reaction Rh(Me-amd)(CO)2* → Rh(CO)2* + Me-amd* on Rh(111) precovered with 15.9 Zn per nm², 1.57 nm² cell, Me-amd: N,N'-dimethylacetamidinate by optB88-vdW//rev-vdW-DF2 (remark: the same calculation in rev-vdW-DF2 missed its lab check on clean surfaces' barriers; the saddle is mainly another motion than the bond's breaking) => activation energy (E_a) relative to the adsorbed reactant state 0.19 eV, E_TS − E(gas-phase reactant) -1.26 eV, ΔΔE_TS (covered − clean, each vs. gas phase) 2.00 eV
reaction Al(iPr-amd)I* → Al(iPr-amd)* + I* on Al/Cu-terminated η2-CuAl(001) (axes b < c < a), iPr-amd: N,N'-diisopropylacetamidinate by RPBE//rev-vdW-DF2 => activation energy (E_a) relative to the adsorbed reactant state 0.51 eV
the reaction Ir(C2H4)2(Cp)* → Ir(C2H4)2* + (Cp)* on Ir(211) by r²SCAN+rVV10//rev-vdW-DF2 (remark: the same calculation in rev-vdW-DF2 missed its lab check; an adsorbate's ring lies on the surface, and has nearly left its metal; the saddle has no imaginary mode on a rigid slab; it probably has a faster way to split) => activation energy (E_a) relative to the adsorbed reactant state 0.01 eV
HCOOH* → CHOH* + O* on Ru(10-15) precovered with 2.2 tmm nm⁻², 1.35 nm² cell, tmm: trimethylenemethane by rev-vdW-DF2 (remark: this method missed its lab check on clean surfaces' barriers; the layer rearranges into a lower form than its reference; an adsorbed state may be short-lived; the layer has a lower arrangement that the search missed; counts from the reactant's rearranged layer; the search may have missed a lower arrangement of the layer) => activation energy (E_a) relative to the adsorbed reactant state 0.78 eV
the reaction Hf(CpH)Cl* → HfCl* + CpH* on Hf/N-terminated HfN(100) by r²SCAN+rVV10//rev-vdW-DF2 (remark: the same calculation in rev-vdW-DF2 missed its lab check; DFT didn't follow the whole path) => activation energy (E_a) relative to the adsorbed reactant state 1.52 eV
surface reaction AlClI3* → AlClI2* + I* on aluminum-terminated D023-ZrAl3(110) by r²SCAN+rVV10//rev-vdW-DF2 (remark: the same calculation in rev-vdW-DF2 missed its lab check; an earlier saddle may be higher) => activation energy (E_a) relative to the adsorbed reactant state 0.15 eV
reaction (EtCp)* → cyclo[C(CH2CH2)CHCHCHCH]* + H* on Al/Ru-terminated RuAl(110) by RPBE//rev-vdW-DF2 => activation energy (E_a) relative to the adsorbed reactant state 0.68 eV
the reaction CO2* → CO* + O* on Si-terminated HfSi(210) (axes b < c < a) by optB88-vdW//rev-vdW-DF2 (remark: the same calculation in rev-vdW-DF2 missed its lab check) => activation energy (E_a) relative to the adsorbed reactant state 0.91 eV, E_TS − E(gas-phase reactant) -0.50 eV
reaction Ni(iPr-dad)2* → Ni(CH3CH(CH3)NCHCHNC(CH3)CH3)(iPr-dad)* + H* on Ni/Si-terminated NiSi(111) precovered with 2.6 Si per nm², 1.54 nm² cell, iPr-dad: 1,4-diisopropyl-1,4-diazabutadiene by RPBE//rev-vdW-DF2 (remark: DFT didn't follow the whole path; the reactant is unbound in this method, so this means little) => activation energy (E_a) relative to the adsorbed reactant state 0.75 eV
surface step Si3H8* → SiH3SiH2* + SiH3* on Si-terminated C54-TiSi2(111) with a preadsorbed CH3CH(CH3)O coverage of 4.4 nm⁻², supercell area of 1.36 nm² by optB88-vdW//rev-vdW-DF2 (remark: the same calculation in rev-vdW-DF2 missed its lab check on clean surfaces' barriers; the surface itself rearranges; the layer rearranges into a lower form than its reference; an adsorbed state may be short-lived; it may split as it lands; the layer has a lower arrangement that the search missed; the saddle has no imaginary mode on a rigid slab; counts from the reactant's rearranged layer; the top may be too high, as its layer is in a higher form than the reactant's; the search may have missed a lower arrangement of the layer) => activation energy (E_a) relative to the adsorbed reactant state 2.61 eV